DFT results

Compound, System, Method, Remark, Result
amorphous 5:1:3 indium-gallium-zinc oxide, "In atom (bonded to 5 O at 2.09 to 2.18 Å), quenched structure 1, no defects", LAK on r²SCAN geometries, "such values missed their lab check, which had only other elements; a learned potential made the glass", ¹¹⁵In quadrupolar coupling constant C_Q 284 MHz
amorphous In-Ga-Zn oxide (In:Ga:Zn = 1:1:4), "In atom (bonded to 5 O; to 6 O without the defect; 2.60 Å from the defect) at an O vacancy holding two H (charge +2; as one H on metal and a hydroxyl; the missing O was bonded to 1 In and 3 Zn; nearest metals Zn at 1.9 Å, Zn at 2.0 Å, Zn at 2.4 Å, In at 2.6 Å and Ga at 3.1 Å)", HSE06 on r²SCAN geometries, "such values missed their lab check, which had only other elements; a learned potential made the glass", ¹¹⁵In quadrupolar coupling constant C_Q 94 MHz
amorphous In2O3 (a-In2O3), "In atom (bonded to 5 O at 2.12 to 2.23 Å), quenched structure 2, no defects", HSE06 on r²SCAN geometries, "such values missed their lab check, which had only other elements; a learned potential made the glass; the sign means little, as η is near 1", ¹¹⁵In quadrupolar coupling constant C_Q 150 MHz
"InGaZnO4 (amorphous, low density, 5.24 g/cm³)", "In atom (bonded to 4 O; to 5 O without the defect; 2.39 Å from the defect) at an O vacancy (charge +2; the missing O was bonded to 2 In and 2 Zn; nearest metals In at 2.4 Å, Zn at 2.4 Å, Zn at 2.5 Å, In at 2.7 Å and Ga at 3.4 Å)", LAK on r²SCAN geometries, "such values missed their lab check, which had only other elements; a learned potential made the glass", ¹¹⁵In quadrupolar coupling constant C_Q -250 MHz
amorphous 2:1:1 indium-gallium-zinc oxide, "In atom (bonded to 6 O at 2.14 to 2.29 Å), quenched structure 5, no defects", r²SCAN with semicore states, "such values missed their lab check, which had only other elements; a learned potential made the glass; the sign means little, as η is near 1", ¹¹⁵In quadrupolar coupling constant C_Q -103 MHz
amorphous In-Ga-Zn oxide (In:Ga:Zn = 3:1:2), "In atom (bonded to 5 O at 2.07 to 2.54 Å), defect-free, quenched sample 2", HSE06 on r²SCAN geometries, "such values missed their lab check, which had only other elements; a learned potential made the glass", ¹¹⁵In quadrupolar coupling constant C_Q 211 MHz
amorphous 10:1:1 indium-gallium-zinc oxide, "In atom (with a share of the trapped electrons; neighbours O at 2.11, 2.23, 2.25 and 2.27 Å; nearest metal In at 2.83 Å; 3.62 Å from the defect) at interstitial H (charge -1; as a hydroxyl; nearest metals Ga at 2.4 Å, In at 2.8 Å, In at 3.0 Å, In at 3.1 Å and In at 3.1 Å)", LAK on r²SCAN geometries, "such values missed their lab check, which had only other elements; a learned potential made the glass; metals trap two of the electrons, and in HSE06 such forms are almost never as stable as charge +1; includes a lasting rearrangement of the glass; the sign means little, as η is near 1", ¹¹⁵In quadrupolar coupling constant C_Q -173 MHz; electric-field-gradient (EFG) asymmetry η 0.98
amorphous In-Ga-Zn oxide (In:Ga:Zn = 4:1:1), "In atom (bonded to 5 O; 3.65 Å from the defect) at interstitial H (charge +1; as a hydroxyl; nearest metals In at 2.7 Å, In at 2.7 Å, In at 2.8 Å, In at 3.0 Å and In at 3.1 Å)", r2SCAN, "such values missed their lab check, which had only other elements; a learned potential made the glass; the structure isn't a minimum in HSE06; includes a lasting rearrangement of the glass", ¹¹⁵In quadrupolar coupling constant C_Q 211 MHz; electric-field-gradient (EFG) asymmetry η 0.44
amorphous 1:3:2 indium-gallium-zinc oxide, "In atom (bonded to 5 O; 2.65 Å from the defect) at an O vacancy holding two H (charge +2; as one H on metal and a hydroxyl; the missing O was bonded to 2 In, 1 Ga and 1 Zn; nearest metals Ga at 1.7 Å, In at 2.2 Å, Zn at 2.6 Å, In at 2.7 Å and Ga at 3.7 Å)", r2SCAN, "such values missed their lab check, which had only other elements; a learned potential made the glass", ¹¹⁵In quadrupolar coupling constant C_Q -425 MHz; electric-field-gradient (EFG) asymmetry η 0.61
a-In-Ga-O (cation ratio In:Ga = 1:5), "In atom (bonded to 5 O; 2.52 Å from the defect) at interstitial H (charge -1; as H on metal; nearest metals Ga at 1.5 Å, Ga at 2.5 Å, In at 2.5 Å, Ga at 3.0 Å and Ga at 3.2 Å)", LAK on r²SCAN geometries, "such values missed their lab check, which had only other elements; a learned potential made the glass; usually not the lowest form at this charge; includes a lasting rearrangement of the glass", ¹¹⁵In quadrupolar coupling constant C_Q -129 MHz
amorphous In-Ga oxide (In:Ga = 3:1), "In atom (bonded to 5 O; 3.47 Å from the defect) at interstitial H (charge -1; as H on metal; nearest metals Ga at 1.5 Å, Ga at 3.0 Å, In at 3.0 Å, Ga at 3.1 Å and Ga at 3.2 Å)", HSE06 on r²SCAN geometries, "such values missed their lab check, which had only other elements; a learned potential made the glass; usually not the lowest form at this charge", ¹¹⁵In quadrupolar coupling constant C_Q -81 MHz
amorphous 1:1:2 indium-gallium-zinc oxide, "In atom (bonded to 6 O; 2.35 Å from the defect) at an O vacancy holding one H (charge +1; as H on metal; the missing O was bonded to 3 In and 1 Zn; nearest metals Zn at 1.9 Å, In at 2.2 Å, In at 2.3 Å, In at 2.7 Å and Zn at 3.6 Å)", LAK on r²SCAN geometries, "such values missed their lab check, which had only other elements; a learned potential made the glass; includes a lasting rearrangement of the glass", ¹¹⁵In quadrupolar coupling constant C_Q -185 MHz